Computed values

Compound, Symmetry, Case, Theory, Remark, Result
rutile vanadium(IV) oxide, -, -, vdW-DF2, -, net magnetization 0.33 Bohr magnetons per atom
tetragonal BSi2P, I-42d, "antimony incorporated on the phosphorus sublattice, 1-in-16 replacement", HSE06, -, calculated largest energy gap near the Fermi level 0.854 eV; calculated energy separation between the highest filled and lowest empty states 0.854 eV
rhombohedral Sr3CoPtO6, R-3c, "gallium incorporated on the platinum sublattice, 1-in-4 replacement", PBEsol, "doubtful: the run may have ended in a false, metastable or unconverged electronic or spin state", calculated largest energy gap near the Fermi level 1.109 eV; calculated energy separation between the highest filled and lowest empty states 0.000 eV
Au3In3Sn, R-3, -, PBEsol, -, E_form -0.13 eV atom⁻¹
hexagonal La3AuAl3Si2, P-62m, -, r2SCAN, -, density of states N(E) averaged over approximately E_F ± 0.4 eV 0.443 states/eV per atom
trigonal ZrTiNb2N4, P3m1, "(11-20) face, thickness t = 7.5 Å", r2SCAN, -, vacuum work function 3.78 eV
orthorhombic InGaAlP3, Cmc2_1, "(110) face, thickness t = 11.6 Å", PBEsol, -, calculated bandgap 1.52 eV
tetragonal LuAgTe2, P-42_1m, "(001) face, thickness t = 9.2 Å", PBEsol, -, calculated bandgap 1.70 eV
CeS2, Fm-3m, -, PBEsol, -, polycrystalline longitudinal elastic wave velocity v_l 4.785 km/s; isotropic aggregate V_S 2.129 km/s; Debye temperature from elastic wave velocities 253.2 K
FePt4Pd4, I4/mmm, "(110) surface, 5.8 Å film", PBEsol+DMFT, -, calculated bandgap 0.00 eV
tetragonal VW4Si3, I4/mcm, -, HSE06, -, density of states N(E) averaged over approximately E_F ± 0.4 eV 0.388 states/eV per atom
Ti4RhAg, P4/mmm, -, optB88-vdW, -, density of states N(E) averaged over approximately E_F ± 0.2 eV 0.608 states/eV per atom
hexagonal CaIrO3 (calcium iridate), P6_322, "antimony incorporated on the iridium sublattice, 1-in-6 replacement", LDA, -, density of states N(E) averaged over approximately E_F ± 0.4 eV 0.375 states/eV per atom
rhombohedral Ni3ZnO7, R-3, "nitrogen incorporated on the oxygen sublattice (next to 3 Ni), 1-in-28 replacement", LDA, -, calculated energy separation between the highest filled and lowest empty states 0.173 eV
hexagonal TiMo3Te8, P-6m2, "neutral molybdenum vacancy (site 2 of 2), supercell of 36 atoms", HSE06, -, density of states N(E) averaged over approximately E_F ± 0.4 eV 0.349 states/eV per atom
CuHgSeBr, Pmma, "Al substituting for Hg (site 2 of 2), 1 in 8", r2SCAN, -, energy of substitution -0.48 eV
triclinic NaTeAsO5, P-1, -, MACE-MPA-0 (machine-learned potential), -, atomic volume 15.3 Å³/atom
monoclinic InGaSe3, Cc, "(010) face, thickness t = 17.9 Å", SOGGA, -, IP 5.73 eV
monoclinic Hf3Zr3Ga2O2, Cm, -, HSE06, -, atomic volume 16.6 Å³/atom
L12 PtNi3, Pm-3m, "Ir substituting for Pt, 1 in 8", BEEF-vdW, -, density of states N(E) averaged over approximately E_F ± 0.4 eV 1.497 states/eV per atom; spin polarization near E_F -49.35 %; net magnetic moment of the simulation cell (spin only) 18.82 μ_B; highest spin magnetic moment among all atomic sites 0.770 μ_B
orthorhombic NiAsS (nickel arsenide sulfide), Pca2_1, "(010) face, thickness t = 11.2 Å", r2SCAN, -, calculated bandgap 0.00 eV
monoclinic Ge2SeTe, Cm, -, HSE06, -, calculated minimum direct band gap 0.936 eV
rhombohedral GaAlP2, R-3m, "(11-20) face, thickness t = 7.7 Å", HISS+SOC, -, E_vac − E_CBM 4.08 eV
cubic AlN (aluminium nitride), Fm-3m, "lithium incorporated on the aluminum sublattice, 1-in-27 replacement", PET-OMat-S (machine-learned potential), -, energy of substitution 3.73 eV